Within r²SCAN+rVV10, W(CO)$_{6}$ at the θ-TaN(0001) surface, fully NH-terminated on the next N sites (coverage 1.12 per nm², intact) (remark: an idealized termination) is found to have a smallest interatomic distance between non-bonded adsorbate O and surface H atoms of 2.45 angstrom.